Simulation summary

| crystal | symmetry | system | method | remark | surface energy [J/m²] |
|---|---|---|---|---|---|
| GaAsSe (010) | Pm, #6 | - | r²SCAN | - | 0.7 |
| MnFe5 (11-21) | P6_3mc, #186 | - | r²SCAN | - | 2.0 |
| Sb2TeS2 (010) | P2/c, #13 | - | r²SCAN+rVV10 | perhaps lowered by a distortion | 0.2 |
| InGe2As | I-42d | (112) surface | r²SCAN | - | 0.6 |
| NaAlTe2 | I-42d | (102) surface | r²SCAN | perhaps lowered by a distortion | 0.3 |
| Cs5Ge2TeS6 (110) | P-1, #2 | - | r²SCAN | - | 0.2 |
| Ni2Pd7Sb (113) | P4/nmm, #129 | - | r²SCAN | - | 1.5 |
| ScPtZn2 (110) | Fm-3m, #225 | - | r²SCAN | - | 1.5 |
| ordered Zr0.5Ti0.5Mn2 (01-15) | R3m, #160 | - | r²SCAN | - | 2.1 |
| V3Tc3MnRu (32-51) | R-3m, #166 | - | r²SCAN | - | 3.2 |
| NbVMn4 (210) | F-43m, #216 | - | r²SCAN | - | 2.1 |
| Mg3Co2 (110) | P4_132, #213 | - | r²SCAN | - | 1.1 |
| B5C2N5 | P3m1 | (11-20) surface | r²SCAN | - | 3.4 |
| MnCoRhAs | F-43m | (111) surface | r²SCAN | - | 1.6 |
| MnTh2N3 | Immm | (015) surface | r²SCAN | - | 1.4 |
| Cs2HgSnTe4 (110) | I-42m, #121 | another cut | r²SCAN+rVV10 | may be polar | 0.5 |